{"formula": "O-site Cl dopant in low-density a-InGaZnO4 (5.53 g/cc)", "xc": "DD-PBE0", "remark": "a learned potential made the glass; not checked against measurements; some of its traps are shallow in r2SCAN, and may ionise in a larger cell", "standard deviation over sites of the Fermi level at which charge states +1 and -1 have equal formation energy [eV]": 0.11}
{"formula": "HCl-treated amorphous HfO2 with 3.3 HCl/nm² adsorbed on a surface that started with 6.7 OH/nm²", "case": "1.20 nm² surface cell", "xc": "r²SCAN+rVV10", "remark": "a rebuilt layer, which a real surface needn't reach; from a provisional projection; one patch of a glass that a learned potential made", "mean ICOHP in the starting surface of the oxygen–hafnium back bonds that remain intact, surface O subsequently bonded to 1 added H [eV]": -4.34, "mean ICOHP of remaining oxygen–hafnium back bonds after the modification at surface O attached to 1 added H [eV]": -2.43}
{"formula": "α-cristobalite SiO2(101) with 4.9 single Si-OH groups per nm²", "case": "etch step H(g) → H (on its neighbour O), with none of the surface's bonds parted (the first reaction of H• near the Si-O back bond of (*O)2(*S)SiF; S in place of one of the site's O neighbours), 1.63 nm² surface cell", "xc": "HSE06-D3(BJ)//r²SCAN+rVV10", "remark": "not checked against measurements", "pre-reaction adsorption energy, negative for a bound state [eV]": -0.04, "ΔE from the separated reactants to the product [eV]": 0.82}
{"formula": "columbium", "sg": "Im-3m", "case": "free-standing [111] nanowire (d = 1.24 nm), 19 atoms/cell, 300 K, I ∥ wire axis", "xc": "PBEsol on rescaled r²SCAN geometries", "remark": "not checked against measurements; functionals differ widely on its moments", "ballistic Landauer conductance at μ − E_F = -0.2 eV [G₀]": 16.9, "ballistic Landauer conductance at μ − E_F = -0.1 eV [G₀]": 16.5, "ballistic Landauer conductance at μ − E_F = +0.1 eV [G₀]": 15.4, "ballistic Landauer conductance at μ − E_F = +0.2 eV [G₀]": 15.9}
{"formula": "MoSSe/MoSe2 heterobilayer with AbA CaC stacking (MoSSe on top, Se-Mo-S from bottom to top)", "case": "stacking sequence read from the bottom up, capital letters denote anions, lattice-matched by strain", "xc": "optB86b-vdW", "remark": "not checked against measurements", "out-of-plane potential difference (top minus bottom, in vacuum) [mV]": -698.8, "interlayer shear mode of rigid layers [cm-1]": 18.2, "interlayer breathing mode frequency in the rigid-layer approximation [cm-1]": 30.4}
{"formula": "Sc-doped AlN in the planar-constrained layered hexagonal phase (25% overall cation substitution, dopants only in every other (0001) plane)", "case": "variable-cell relaxation to zero stress, Al36Sc12N48 supercell", "xc": "DFT-PBEsol", "a-axis lattice constant [Å]": 3.406, "cell parameter c [Å]": 4.244}
{"formula": "gaseous ZnMe(OMe)⁺", "case": "doublet, cation of: methoxo(methyl)zinc", "xc": "ωB97X-D3(BJ)", "Zn(center)–C(ligand) distance [Å]": 1.913, "Zn–O distance [Å]": 1.959, "C–Zn–O valence angle [degrees]": 178}
{"formula": "intermediate in the aqueous oxidation of the Si-Si bond of SiF-Si across the dimer of a nine-atom cage cut from Si(100) and capped with H (a cluster model of silicon) by peracetic acid", "case": "3 further explicit waters, etchant at 1 mol/L, multistep oxidation; at this point: adduct", "xc": "B3LYP-D4/C-PCM", "Si–Si distance to the leaving group [Å]": 2.382, "length of the new Si-O bond [Å]": 2.001, "angle of the new bond relative to the bond to the leaving group [degrees]": 91}
{"formula": "gold (100) surface, bare before adsorption, with 5.9 × 10¹⁴ Br atoms/cm² adsorbed", "case": "reaction HBr(g) → Br(surface) + 1/2 H2(g), 1.34 nm² surface cell", "xc": "RPBE//r²SCAN+rVV10", "remark": "r2SCAN+rVV10 missed its lab check", "mean energy change of the reaction on going from zero to this coverage [eV]": -0.20}
{"formula": "monoclinic zirconium(IV) oxide", "case": "Mg_Zr, charge -1, spin 1/2, about C1 symmetry, nucleus: Zr with 7 O at 2.03 to 2.25 Å, 2.2 Å from the atom with the most spin", "xc": "PBEsol on HSE06 geometries", "remark": "this charge is never the stable one; the isotropic part lacks core polarization", "Zr-91 spin-dipolar hyperfine constant A_dip (A∥ = A_iso + 2A_dip) [MHz]": 0.44}
{"formula": "Cu(hfac)(vtms) adsorbed on Al-terminated θ-CuAl2(001) precovered with 15.9 Al per nm²", "case": "1.83 nm² cell, hfac: hexafluoroacetylacetonate, vtms: vinyltrimethylsilane, SiC5H12", "xc": "rev-vdW-DF2", "remark": "the surface itself rearranges; a bond is so stretched that an adsorbate may be little more than its pieces; an adsorbed state may be short-lived; it may split as it lands", "net Bader charge of the adsorbate [e]": -2.48, "change in work function due to adsorption [eV]": 0.06, "wavenumber of the stiffest harmonic adsorbate mode [cm-1]": 3088}
{"formula": "bare W(110)", "case": "I atom (bonded to Hf, and to 3 W of the surface; one of 2 alike) of intact adsorbed HfI4, coverage 0.88 per nm²", "xc": "r²SCAN on r²SCAN+rVV10 geometries", "remark": "partly dissociated, with a bond stretched by over 18%", "I Bader charge (ground state) [e]": -0.46, "Bader charge on I in the core-hole state, including the charge of the hole [e]": -0.12, "change in adsorbate Bader electron population from the ground state to the core-hole state (overestimates electron transfer)": 0.75}
{"formula": "interstitial O2 molecule in 5:1:6 amorphous In-Ga-Zn oxide (ratio In:Ga:Zn)", "case": "at a site beside a void where it rests at charge 0 as a triplet O2 molecule, with O bonded to Zn at 2.33 Å, and O bonded to In at 2.56 Å, Fermi level at the conduction band minimum, against O2 gas", "xc": "HISS", "remark": "a learned potential made the glass; not checked against measurements, and a related check on crystals missed; without dispersion; one site in one model", "ΔE_f (charge 0) [eV]": 1.46, "ΔE_f (charge -2) [eV]": -0.58}
{"formula": "NH2- and H-passivated Si(100)-2×1 (one of each per dimer, NH2 lining one side of the row and H the other)", "case": "surface Si atom (bonded to N and 2 Si, and to O of the adsorbate; 1.5 Å below the adsorbate-free surface's top heavy atom) beside reacted acetic acid (inserted into a surface Si-Si bond), surface coverage 0.85 nm⁻²", "xc": "HSE06 ΔSCF on r²SCAN+rVV10 geometries", "remark": "other products may be lower", "Si 2p3/2 binding energy (referenced to the vacuum level of the adsorbate-free surface, calibrated to one measured line) [eV]": 104.74, "XPS chemical shift of Si 2p3/2 from the substrate component [eV]": 1.39}
{"formula": "Al7ScN8", "sg": "Cm", "case": "P_Al, ordered compound, not a random alloy, Wyckoff site 2a, 4 × N at d_avg = 1.91 Å", "xc": "DD-RSH-CAM", "(2+/0) level relative to the valence band maximum [eV]": 4.28, "(2+/0) level's depth below the conduction band minimum [eV]": 1.73}
{"formula": "C2H4* on Al/Sc-terminated Al3Sc(111)", "xc": "detailed balance with unit sticking on r²SCAN+rVV10//rev-vdW-DF2", "remark": "the same calculation in rev-vdW-DF2 missed its lab check on binding energies", "log10(k_d/s⁻¹) for desorption at 200 °C": 4.9, "log10(k_d/s⁻¹) for desorption at 300 °C": 6.9, "log10(k_d/s⁻¹) for desorption at 400 °C": 8.3}